Simulation summary

AsCuPd₅ (P4/mmm), neutral point defect Pd_{Cu}, supercell size: 28 atoms
functional: r2SCAN+SOC
electronic density of states near the Fermi level (within about 0.4 eV): 0.571 states/eV per atom

Br₂INa (P6₃/mmc), point defect Te_{Br}, on 1 of 16 sublattice sites
functional: BLYP
total magnetic moment per cell: 1 μB
maximum local spin moment: 0.284 μB

RbBaBr3 (Pmmn), (100) surface, 4.9 Å film
functional: MACE-MPA-0 (machine-learned potential)
surface energy: 0.19 J/m²

ZnSn2 (I4/mcm), Mg substituting for Zn, 1 in 8
functional: r2SCAN
electronic density of states near the Fermi level (within about 0.4 eV): 0.419 states/eV per atom

MoPdTi₂ (Fm-3m)
functional: EV93
electronic density of states near the Fermi level (within about 0.2 eV): 0.468 states/eV per atom
average electron speed at the Fermi level: 3.739 10⁵ m/s

Co₄PdSc₅(110) surface (P4/mmm), 8.7 Å thick
functional: r2SCAN
surface energy: 1.80 J/m²

α-quartz germanium(IV) oxide(10-11) surface, 6.9 Å thick
functional: PBEsol
ionization potential: 7.72 eV

CoSiSr (P4/nmm), neutral point defect Nᵢ, supercell size: 24 atoms
functional: PBEsol
electronic density of states near the Fermi level (within about 0.4 eV): 0.577 states/eV per atom

LaYSeS (R3m)
functional: PBEsol
electronic density of states near the Fermi level (within about 0.4 eV): 0.460 states/eV per atom

As₅B₄Ga(100) surface (Imm2), 3.5 Å thick
functional: HSE06
remark: doubtful: it includes the strain energy of another functional's geometry
surface energy: 0.84 J/m²

Ti3MoIr2 (Cmmm), (100) surface, 8.7 Å film
functional: LDA
electron work function: 4.45 eV

ordered AlAs₀.₈Sb₀.₂ (Imm2), neutral point defect Sb_{Al} (next to 4 As), supercell size: 30 atoms
functional: DD-r2SCANH
calculated gap between the highest occupied and lowest unoccupied levels: 0.719 eV